Simulation summary

Formula & System & Functional & Remark & Adsorption energy before reaction (negative if bound) [eV] & E_rxn (separated products vs. separated reactants) [eV] & E_rxn with the gaseous product still adsorbed, relative to the separated reactants [eV] & Product desorption energy [eV] \\
\hline
Si(100)-(2×1):H, one H per surface dimer atom & reaction Si-H* + ZrCl4 → Si-ZrCl3* + HCl (ligand exchange on a hydrogen-ended surface), surface cell area 1.18 nm² & ωB97M-V//r2SCAN+rVV10 with a CCSD(T) cluster correction & not checked against measurements & -0.58 & 1.29 & 0.92 & 0.37 \\